First-principles data

crystal; space group; system; theory; remark; result
ScCd2Zn; Fm-3m; keeping the ScAu2Zn lattice; DFT-PBEsol; -; "C44 72.22 GPa; Poisson's ratio from the Hill-averaged bulk and shear moduli 0.354"
Zr2TiVS8; P-3m1; -; rev-vdW-DF2; -; "C44 14.55 GPa; max. atomic spin moment ms 1.099 Bohr magnetons; Poisson's ratio from the Hill-averaged bulk and shear moduli 0.210"
CoCu3Pt4; P4/mmm; -; EAM (force field); -; "C44 85.47 GPa; Poisson's ratio from the Hill-averaged bulk and shear moduli 0.374; longitudinal sound velocity vl (polycrystalline) 4.080 km s⁻¹; speed of sound (shear waves, polycrystal) 1.830 km s⁻¹; θD from elastic constants 262.6 K"
Fe14CoPt; I4/mmm; -; EAM (force field); -; "C44 124.8 GPa; Poisson's ratio from the Hill-averaged bulk and shear moduli 0.306; longitudinal sound velocity vl (polycrystalline) 5.659 km s⁻¹; speed of sound (shear waves, polycrystal) 2.990 km s⁻¹; θD from elastic constants 439.7 K"
Y2MnZn4Ga3; P-4m2; -; PET-OMat-S (machine-learned potential); -; "C44 45.33 GPa; Poisson's ratio from the Hill-averaged bulk and shear moduli 0.288; longitudinal sound velocity vl (polycrystalline) 4.418 km s⁻¹; speed of sound (shear waves, polycrystal) 2.411 km s⁻¹; θD from elastic constants 303.3 K"
CoPt5; P4/mmm; -; EAM (force field); -; "C44 86.25 GPa; Poisson's ratio from the Hill-averaged bulk and shear moduli 0.383; longitudinal sound velocity vl (polycrystalline) 4.241 km s⁻¹; speed of sound (shear waves, polycrystal) 1.844 km s⁻¹; θD from elastic constants 255.3 K"
MoCo2Ti; I4/mmm; -; MACE-MPA-0 (machine-learned potential); -; "C44 59.14 GPa; Poisson's ratio from the Hill-averaged bulk and shear moduli 0.360; longitudinal sound velocity vl (polycrystalline) 5.702 km s⁻¹; speed of sound (shear waves, polycrystal) 2.668 km s⁻¹; θD from elastic constants 379.7 K"
Hf3NbFe4; P4/mmm; -; SevenNet-l3i5 (machine-learned potential); -; "C44 24.19 GPa; Poisson's ratio from the Hill-averaged bulk and shear moduli 0.417; longitudinal sound velocity vl (polycrystalline) 4.437 km s⁻¹; speed of sound (shear waves, polycrystal) 1.676 km s⁻¹; θD from elastic constants 228.9 K"
Rb4HfO4; I-42m; -; SevenNet-0+D3(BJ) (machine-learned potential); -; "C44 4.97 GPa; Poisson's ratio from the Hill-averaged bulk and shear moduli 0.237; longitudinal sound velocity vl (polycrystalline) 2.487 km s⁻¹; speed of sound (shear waves, polycrystal) 1.460 km s⁻¹; θD from elastic constants 156.7 K"
Au2InSn4; R-3m; -; PET-OMAD-S (machine-learned potential); -; "C44 10.09 GPa; Poisson's ratio from the Hill-averaged bulk and shear moduli 0.447; longitudinal sound velocity vl (polycrystalline) 2.727 km s⁻¹; speed of sound (shear waves, polycrystal) 0.847 km s⁻¹; θD from elastic constants 98.03 K"
WCrIr6; P4/mmm; -; MACE-MPA-0 (machine-learned potential); -; "C44 259.2 GPa; Poisson's ratio from the Hill-averaged bulk and shear moduli 0.228; longitudinal sound velocity vl (polycrystalline) 5.775 km s⁻¹; speed of sound (shear waves, polycrystal) 3.426 km s⁻¹; θD from elastic constants 463.9 K"
Ga6AlN3P4; R3m; -; PET-OMat-S (machine-learned potential); -; "C44 50.59 GPa; Poisson's ratio from the Hill-averaged bulk and shear moduli 0.251; empirically estimated Vickers hardness 8.374 GPa; longitudinal sound velocity vl (polycrystalline) 6.207 km s⁻¹; speed of sound (shear waves, polycrystal) 3.578 km s⁻¹; θD from elastic constants 462.4 K"
ScAu2Zn; Fm-3m; -; DFT-PBEsol; -; "C44 39.82 GPa; Poisson's ratio from the Hill-averaged bulk and shear moduli 0.411; longitudinal sound velocity vl (polycrystalline) 3.590 km s⁻¹; speed of sound (shear waves, polycrystal) 1.393 km s⁻¹; θD from elastic constants 183.0 K"
CsSrBi; P4/nmm; at 3 GPa; SevenNet-l3i5 (machine-learned potential); -; "C44 2.15 GPa; Poisson's ratio from the Hill-averaged bulk and shear moduli 0.405"
GaAl4P4As; I-4; -; MACE-MPA-0 (machine-learned potential); -; "C44 58.83 GPa; Poisson's ratio from the Hill-averaged bulk and shear moduli 0.297; empirically estimated Vickers hardness 6.491 GPa; longitudinal sound velocity vl (polycrystalline) 7.108 km s⁻¹; speed of sound (shear waves, polycrystal) 3.819 km s⁻¹; θD from elastic constants 458.6 K"
CoPtCu3Al3; P4mm; keeping the CoPtNi3Al3 lattice; MACE-MPA-0 (machine-learned potential); -; "C44 125.3 GPa; Poisson's ratio from the Hill-averaged bulk and shear moduli 0.354; longitudinal sound velocity vl (polycrystalline) 5.789 km s⁻¹; speed of sound (shear waves, polycrystal) 2.750 km s⁻¹; θD from elastic constants 399.9 K"
HfMo8; I4/mmm; -; PET-OMat-S (machine-learned potential); -; "C44 82.29 GPa; Poisson's ratio from the Hill-averaged bulk and shear moduli 0.313; longitudinal sound velocity vl (polycrystalline) 5.752 km s⁻¹; speed of sound (shear waves, polycrystal) 3.003 km s⁻¹; θD from elastic constants 394.7 K"
Ca3TeO6; R-3; -; MACE-MPA-0 (machine-learned potential); -; "C44 54.93 GPa; Poisson's ratio from the Hill-averaged bulk and shear moduli 0.260; longitudinal sound velocity vl (polycrystalline) 6.613 km s⁻¹; speed of sound (shear waves, polycrystal) 3.767 km s⁻¹; θD from elastic constants 520.8 K"
Nb5Ga3C; P6_3/mcm; -; SevenNet-0 (machine-learned potential); -; "C44 54.03 GPa; Poisson's ratio from the Hill-averaged bulk and shear moduli 0.354; longitudinal sound velocity vl (polycrystalline) 5.725 km s⁻¹; speed of sound (shear waves, polycrystal) 2.723 km s⁻¹; θD from elastic constants 363.6 K"
Mg3CdN2O; P4/mmm; -; CHGNet 0.3.0 (machine-learned potential); -; "C44 18.70 GPa; Poisson's ratio from the Hill-averaged bulk and shear moduli 0.350; longitudinal sound velocity vl (polycrystalline) 5.847 km s⁻¹; speed of sound (shear waves, polycrystal) 2.810 km s⁻¹; θD from elastic constants 411.0 K"
Y4Cu2ZnGa; R-3m; -; PET-OMat-S (machine-learned potential); -; "C44 25.96 GPa; Poisson's ratio from the Hill-averaged bulk and shear moduli 0.299; longitudinal sound velocity vl (polycrystalline) 4.189 km s⁻¹; speed of sound (shear waves, polycrystal) 2.242 km s⁻¹; θD from elastic constants 265.9 K"
MnCN2; P6_3/mmc; -; DFT-PBEsol; not the ground state; "C44 14.23 GPa; max. atomic spin moment ms 4.218 Bohr magnetons; Poisson's ratio from the Hill-averaged bulk and shear moduli 0.334"
WTi3S4Se4; R3m; -; SevenNet-l3i5 (machine-learned potential); -; "C44 12.14 GPa; Poisson's ratio from the Hill-averaged bulk and shear moduli 0.332; longitudinal sound velocity vl (polycrystalline) 3.423 km s⁻¹; speed of sound (shear waves, polycrystal) 1.716 km s⁻¹; θD from elastic constants 207.7 K"
Mn7S2Te5; R3m; -; MACE-MPA-0 (machine-learned potential); -; "C44 11.78 GPa; Poisson's ratio from the Hill-averaged bulk and shear moduli 0.321; longitudinal sound velocity vl (polycrystalline) 3.559 km s⁻¹; speed of sound (shear waves, polycrystal) 1.827 km s⁻¹; θD from elastic constants 196.3 K"